Simulation summary

DFT (r2SCAN) run on In3Y4BN8 in P3m1, #156 finished: electron band mass = 0.12 m0
DFT-PBEsol run on TaPb2 in Fddd, #70 finished: E_f = 0.26 eV atom⁻¹
DFT-PBEsol run on BaAuRhP2 in I-4m2, #119 finished: lowest ω_opt(Γ) (< 0 if imaginary) = 54.31 cm^-1
DFT-PBEsol run on RbKC2 in Pmm2, #25 finished: total energy with respect to the Pmmn-ordered phase = 32.03 meV atom⁻¹
DFT-PBEsol run on YSc7N8 in R-3m, #166 finished: E_f = -2.04 eV atom⁻¹
DFT-PBEsol run on MnNi6Ga in P4/mmm, -0.8% uniaxial strain along [001] finished: N(E) within ~0.2 eV of E_F = 0.954 states/eV per atom, spin polarization ratio near the Fermi energy = -15.62 %, max. atomic spin moment m_s = 3.024 Bohr magnetons, MAE per atom (> 0 for easy axis) = -0.013 meV atom⁻¹, uniaxial magnetocrystalline anisotropy constant K_u (positive for easy axis) = -0.190 MJ/m³, M_orb for the most magnetic atomic species = 0.013 Bohr magnetons
DFT-PBEsol run on PbBiPO6 in P312 finished: bulk modulus B = 109 GPa
DFT-PBEsol run on CdY in Pm-3m, #221 finished: N(E) within ~0.2 eV of E_F = 1.139 states/eV per atom, Fermi-surface average of v_F = 3.072 10⁵ m/s